* adlayer of iPr-amd on Al-terminated Ni2Al3(10-11), 1.93 nm² cell, iPr-amd: N,N'-diisopropylacetamidinate: rev-vdW-DF2 WF at 0.5 per nm² 3.29 eV, mean Bader charge per adsorbate at 0.5 per nm² -1.05 e, WF at 1.0 per nm² 2.87 eV, mean Bader charge per adsorbate at 1.0 per nm² -1.07 e, WF at 1.6 per nm² 2.60 eV, mean Bader charge per adsorbate at 1.6 per nm² -1.09 e
* OsSi in Pm-3m, free-standing 0.79 nm diameter [110] nanowire, 16 atoms per repeat, as Os8Si8: RPBE on rescaled r2SCAN geometries (remark: this method missed its lab check on elements' work functions) work function 4.52 eV
* adlayer of acac on Al/Cu-terminated θ-CuAl2(101), 1.41 nm² cell, acac: acetylacetonate: rev-vdW-DF2 WF at 0.7 per nm² 3.71 eV, mean Bader charge per adsorbate at 0.7 per nm² -1.02 e, WF at 1.4 per nm² 3.18 eV, mean Bader charge per adsorbate at 1.4 per nm² -1.05 e, WF at 2.1 per nm² 2.82 eV, mean Bader charge per adsorbate at 2.1 per nm² -1.10 e
* Al<sub>3</sub>Ti (titanium trialuminide) in I4/mmm, #139, free-standing [110] nanowire (d = 0.47 nm), tI8 D0₂₂ lattice, 6 atoms per period along the axis, as Al<sub>4</sub>Ti<sub>2</sub>: r2SCAN (remark: this method missed its lab check on elements' work functions; partly reconstructed from the ideal cut; magnetic here, unlike the bulk, perhaps spuriously; counted from a Fermi level inside its gap) work function 4.13 eV
* Br-covered Pd(111) at a coverage of 1.3 Br atoms/nm², starting from the clean surface, surface unit cell of 0.79 nm²: r2SCAN+rVV10 (remark: its electronic state is in doubt; r2SCAN+rVV10's magnetism here may be an artefact; this method missed its lab check on level shifts) work function Φ 5.26 eV, modification-induced work function change, ΔΦ 0.00 eV
* Al<sub>3</sub>Ir in P6<sub>3</sub>/mmc, #194, free-standing [0001] nanowire (d = 0.82 nm), 27 atoms/cell, cell formula Al<sub>20</sub>Ir<sub>7</sub>: RPBE on rescaled r2SCAN geometries (remark: this method missed its lab check on elements' work functions; partly reconstructed from the ideal cut) work function 4.23 eV
* TiSi<sub>2</sub> (titanium disilicide) in Cmcm, #63, substrate-free layer, 1.82 nm thick, parallel to the (110) plane, 32 atomic layers, symmetric Si termination, as-cut d<sub>12</sub> = 0.40 Å to the subsurface Si layer: RPBE on rescaled r2SCAN geometries (remark: this method missed its lab check on elements' work functions) work function 4.85 eV
* an adlayer of atomic N on Si/Ti-terminated Ti5Si3(0001), 1.44 nm² cell: rev-vdW-DF2 WF at 2.1 per nm² 4.60 eV, mean Bader charge per adsorbate at 2.1 per nm² -1.77 e, WF at 4.2 per nm² 4.91 eV, mean Bader charge per adsorbate at 4.2 per nm² -1.68 e
* TaN in Fm-3m, free-standing 0.78 nm diameter [110] nanowire, 14 atoms per repeat, as Ta7N7: RPBE on rescaled r2SCAN geometries (remark: this method missed its lab check on elements' work functions) work function 3.95 eV
* Pt (platinum) in Fm-3m, #225, substrate-free layer, 1.13 nm thick, parallel to the (111) plane, slab of 5 atomic layers, ordered H adlayer (7.5 atoms/nm²) on the top surface: PBEsol (remark: this method missed its lab check on elements' work functions) (Φ<sub>top</sub> + Φ<sub>bottom</sub>)/2 5.72 eV
* adlayer of CuCp on Al/Cu-terminated η2-CuAl(001) (axes b < c < a), 1.23 nm² surface supercell: rev-vdW-DF2 WF at 0.8 per nm² 3.84 eV, mean Bader charge per adsorbate at 0.8 per nm² -0.54 e, WF at 1.6 per nm² 4.08 eV, mean Bader charge per adsorbate at 1.6 per nm² -0.91 e, WF at 2.4 per nm² 4.05 eV, mean Bader charge per adsorbate at 2.4 per nm² -0.88 e
* CO adsorbed on Al/Ru-terminated RuAl(110), 1.01 nm² surface supercell: rev-vdW-DF2 (remark: a forced packing, past saturation) WF at 13.8 per nm² 6.30 eV, mean Bader charge per adsorbate at 13.8 per nm² -0.32 e, WF at 15.8 per nm² 6.28 eV, mean Bader charge per adsorbate at 15.8 per nm² -0.37 e
* TaP (tantalum phosphide) in I4<sub>1</sub>md, #109, free-standing [100] nanowire (d = 2.05 nm), 70 atoms/cell, cell formula Ta<sub>35</sub>P<sub>35</sub>: r2SCAN (remark: this method missed its lab check on elements' work functions; partly reconstructed from the ideal cut; magnetic here, unlike the bulk, perhaps spuriously) work function 4.15 eV
* S-covered Ru(10-10) at a coverage of 1.1 S atoms/nm², starting from the clean surface, surface unit cell of 0.92 nm²: RPBE//r2SCAN+rVV10 (remark: r2SCAN+rVV10 missed its lab check on level shifts; r2SCAN+rVV10's magnetism here may be an artefact) work function Φ 4.59 eV, modification-induced work function change, ΔΦ 0.02 eV
* initially bare Ag(111), after adsorbing 1.2 O per nm², 0.86 nm² cell: RPBE//r2SCAN+rVV10 (remark: r2SCAN+rVV10 missed its lab check on level shifts) work function Φ 4.63 eV, modification-induced work function change, ΔΦ 0.37 eV
* Al<sub>3</sub>Pd<sub>2</sub> in P-3m1, #164, free-standing [0001] nanowire (d = 0.82 nm), 17 atoms/cell, cell formula Al<sub>10</sub>Pd<sub>7</sub>: r2SCAN (remark: this method missed its lab check on elements' work functions) work function 4.45 eV
* F-covered Ir(100) at a coverage of 20.4 F atoms/nm², starting from the clean surface, surface unit cell of 1.18 nm²: rev-vdW-DF2//r2SCAN+rVV10 (remark: a rebuilt layer, which a real surface needn't reach; r2SCAN+rVV10 missed its lab check on level shifts) work function Φ 7.89 eV, modification-induced work function change, ΔΦ 2.09 eV
* Ni2Si in Pnma, free-standing 1.05 nm diameter [010] nanowire, 30 atoms per repeat, as Ni20Si10: RPBE on rescaled r2SCAN geometries (remark: this method missed its lab check on elements' work functions) work function 4.50 eV
* AlSc in Pm-3m, #221, free-standing [110] nanowire (d = 0.78 nm), 12 atoms/cell, cell formula Al<sub>6</sub>Sc<sub>6</sub>: RPBE on rescaled r2SCAN geometries (remark: this method missed its lab check on elements' work functions) work function 3.24 eV
* NbP in I41md, free-standing 1.09 nm thick (112) film, 10 atomic layers, unlike faces with the top one Nb-terminated, with 3.4 N atoms/nm² adsorbed in an ordered layer on the top face: PBEsol on rescaled r2SCAN geometries (remark: this method missed its lab check on elements' work functions) (Φ<sub>top</sub> + Φ<sub>bottom</sub>)/2 4.56 eV
* AlOs in Pm-3m, #221, free-standing [110] nanowire (d = 0.99 nm), 24 atoms/cell, cell formula Al<sub>12</sub>Os<sub>12</sub>: r2SCAN (remark: this method missed its lab check on elements' work functions; partly reconstructed from the ideal cut) work function 4.49 eV
* 1,3-CHD/Rh(100), 1.82 nm² cell, chd: 1,3-cyclohexadiene: rev-vdW-DF2 (remark: at best metastable in rev-vdW-DF2) WF at 1.1 per nm² 4.31 eV, mean Bader charge per adsorbate at 1.1 per nm² -0.13 e
* H-covered Nb(110) at a coverage of 1.1 H atoms/nm², starting from the clean surface, surface unit cell of 0.92 nm²: r2SCAN+rVV10 (remark: this method missed its lab check on level shifts) work function Φ 4.66 eV, modification-induced work function change, ΔΦ -0.03 eV
* single Pb atom on free-standing ML 1T-TiS<sub>2</sub> with a top-bottom S vacancy pair at the shortest possible separation, adsorption geometry, 46-atom sheet under periodic boundary conditions: r2SCAN+rVV10 WF, atom side 5.24 eV